MoPAs in C2/m, Se substituting for P, 1 in 12 | DFT (r2SCAN) | substitution energy: 0.87 eV
Al<sub>6</sub>Mn in Cmcm | DFT (r2SCAN) | density of states within about 0.4 eV of the Fermi level: 0.314 states/eV per atom
half-Heusler AsHfRh | PET-OMat-S+D3(BJ) (machine-learned potential) | shear modulus (Hill average): 59.42 GPa | Young's modulus (Hill average): 159.2 GPa | elastic constant C11: 223.6 GPa | elastic constant C12: 136.0 GPa | elastic constant C44: 72.86 GPa | Poisson's ratio (Hill average): 0.339
AuMgSc<sub>2</sub> in P4/mmm | SOGGA | density of states within about 0.4 eV of the Fermi level: 0.745 states/eV per atom
CaCu<sub>6</sub>Mg<sub>6</sub> in C2/m, point defect Va<sub>Cu</sub>[0] (site 1 of 2), 26-atom cell, from the pure elements | hybrid DFT (HSE06) (remark: doubtful: it includes the strain energy of another functional's geometry) | defect formation energy: 1.01 eV
CaLa<sub>2</sub>Mg in P4mm | DFT (PBEsol) | density of states within about 0.4 eV of the Fermi level: 1.188 states/eV per atom
Au<sub>4</sub>Ir<sub>3</sub>La<sub>8</sub>Pd in R-3m, point defect Pd<sub>Au</sub>[0] (site 1 of 2), 32-atom cell, from the pure elements | hybrid DFT (HSE06) (remark: doubtful: it includes the strain energy of another functional's geometry) | defect formation energy: -0.24 eV
Ba<sub>4</sub>O<sub>10</sub>Ti<sub>3</sub> in Fmm2, point defect H<sub>O</sub> (site 2 of 4), 1 in 20 | r2SCAN+rVV10 (remark: doubtful: the moment doesn't fit the electron count, so bands are partly filled on this k-mesh) | net spin moment of the cell: 0.625 μB | largest spin moment on one atom: 0.120 μB
BaCaCdAs2 in Cmc21, (100) surface, 4.4 Å film | r2SCAN+rVV10 | surface energy: 0.90 J/m2
AlLa<sub>6</sub>Sb<sub>2</sub> in P-62m, (10-10) slab, 22.0 Å film | DFT (r2SCAN) | work function: 2.78 eV
Ni3Si in Pm-3m, Au substituting for Si, 11.1% Au | SCAN+rVV10 | density of states within about 0.4 eV of the Fermi level: 0.827 states/eV per atom
MgY2S3 in I4/mmm, (110) surface, 10.7 Å film | HSE03 | theoretical band gap: 0.00 eV